crystal & space group & method & result \\
\hline
K$_5$Sr$_3$Nb$_4$Mo$_4$O$_{24}$ & C2 & r2SCAN meta-GGA & ρ$_{calc}$ 5.26 g/cm^3; signed distance to the hull of all other phases (positive above) 7 meV atom⁻¹; cohesive energy 5.82 eV per atom; total DOS at the Fermi energy 0.15 per eV per atom \\
TcCCl$_7$ & Amm2 & r2SCAN+rVV10 & largest atomic magnetic moment 2.07 Bohr magnetons; magnetic polarization J 0.00 T; magnitude of the spin polarization at the Fermi level 0.00 %; energy of the lowest non-ferromagnetic order relative to the ferromagnetic state -15 meV per magnetic atom \\
Ti$_5$NbC$_5$ & C2/m & r2SCAN meta-GGA & volume per atom 11 Å³ per atom \\
Co$_6$RhPd & Fm$\bar{3}$m & r2SCAN meta-GGA & net magnetization 1.6 μ_B/atom \\